First-principles data

Task: estimate the PET-OMat-S (machine-learned potential) result for Ti6TaCo5 (Immm) (remark: without LO-TO splitting).
Answer: highest zone-center phonon frequency 291 cm-1

Q: What does PET-OMat-S (machine-learned potential) give for the (100) surface of BaCrO4 (I41/amd) (3.9 Å film)?
A: The surface energy is 0.2 J/m2.

Task: estimate the HISS result for a (112̄0)-oriented CsTlZn₂Sb₂ surface (#164) (film thickness 6.8 Å).
Answer: calculated band gap 1.0 eV

Q: What does r2SCAN give for Ga₂Al₆N₆AsP (#8)?
A: The energy of mixing from GaAl3N3As and GaAl3N3P in the Pm structure is 1.347 meV/atom.

Q: What does r2SCAN give for a neutral carbon interstitial (Cᵢ) in ScHfZr₂N₄ (#10) (32-atom supercell)?
A: The density of states within about 0.4 eV of the Fermi level is 0.248 states/eV per atom.

Q: What does TASK give for a (1 1 0)-oriented RuFeIr₄ surface (#47) (film thickness 4.4 Å) (remark: doubtful)?
A: The work function is 5.0 eV.

Task: estimate the HISS result for the (010) surface of SrNiF4 (Cmc21) (7.2 Å film) (remark: not the ground state).
Answer: ionization energy 8.7 eV

Task: estimate the r2SCAN+SOC result for a neutral scandium-on-hafnium antisite defect (Sc_{Hf}) in Sc₃Hf₂ZrN₆ (#12) (36-atom supercell).
Answer: density of states within about 0.4 eV of the Fermi level 0.213 states/eV per atom

Q: What does optB88-vdW give for a scandium dopant on a hafnium site (Sc_{Hf}) in Hf₂V₃Fe (#166) (substitution level 1/8)?
A: The density of states within about 0.4 eV of the Fermi level is 1.123 states/eV per atom.

Task: estimate the HSEsol result for the (110) surface of La4YCu5 (P4/mmm) (7.5 Å film).
Answer: density of states within about 0.2 eV of the Fermi level 0.704 states/eV per atom

Task: estimate the r2SCAN+SOC result for a (1 1 0)-oriented NbW₂Mo₄ surface (#69) (film thickness 3.9 Å).
Answer: density of states within about 0.2 eV of the Fermi level 0.923 states/eV per atom

Q: What does HSE03 give for the (110) surface of Ta4MoCr (P4/mmm) (6.7 Å film)?
A: The work function is 4.8 eV.

Task: estimate the PBEsol result for As substituting for S (site 1 of 3) in Cu2ZnSiS4 (Pmn21) (1 in 16) (remark: doubtful: the moment doesn't fit the electron count, so bands are partly filled on this k-mesh).
Answer: net spin moment of the cell 0.777 μB and largest spin moment on one atom 0.128 μB

Q: What does HSE06 give for the (100) surface of SrPtGa3 (Cmcm) (12.6 Å film)?
A: The calculated band gap is 0.0 eV.

Q: What does PBEsol give for BaIrGe (P4/nmm)?
A: The density of states within about 0.2 eV of the Fermi level is 0.753 states/eV per atom, the shear modulus (Hill average) is 20.20 GPa, the Young's modulus (Hill average) is 48.06 GPa, the elastic constant C11 is 114.0 GPa, the elastic constant C12 is 34.13 GPa and the elastic constant C13 is 11.98 GPa.

Task: estimate the LDA result for a (0 1 0)-oriented Mg₂TaN₃ surface (#12) (film thickness 9.2 Å).
Answer: calculated smallest direct gap 0.560 eV

Task: estimate the HSE06 result for a (11-20) film of BaCu2Al (about 13 Å thick (on the ordered crystal's own axes), with Ca for the outermost Ba) (remark: doubtful).
Answer: density of states within about 0.2 eV of the Fermi level 0.587 states/eV per atom

Task: estimate the r2SCAN result for a (1 1 0)-oriented Ru₄FeAl₅ surface (#123) (film thickness 8.4 Å).
Answer: density of states within about 0.2 eV of the Fermi level 0.631 states/eV per atom, spin polarisation near the Fermi level -21.63 % and largest spin moment on one atom 2.950 μB

Q: What does HSEsol give for a (1 1 0)-oriented Ag₄CuAl₃ surface (#10) (film thickness 4.9 Å)?
A: The calculated band gap is 0.0 eV.

Task: estimate the MACE-MPA-0 (machine-learned potential) result for Fe₃Co₃Ga₂ (#47).
Answer: formation energy -0.1 eV/atom

Q: What does LDA give for a rhodium dopant on a cobalt site (Rh_{Co}) in SrIrCoSi₂ (#119) (substitution level 1/5) (remark: doubtful: it includes the strain energy of another functional's geometry)?
A: The substitution energy is -0.9 eV.

Q: What does r2SCAN give for a neutral yttrium-on-tin antisite defect (Y_{Sn}) in La₃Y₂Sn₃ (#193) (32-atom simulation cell, with respect to the elemental phases)?
A: The formation energy is 3.0 eV.

Task: estimate the PBEsol result for Pt₅Zn₄Ga (#123).
Answer: formation energy -0.6 eV/atom

Task: estimate the r2SCAN result for Mg4Pd6BiSb (C2/m).
Answer: volume 17 Å³/atom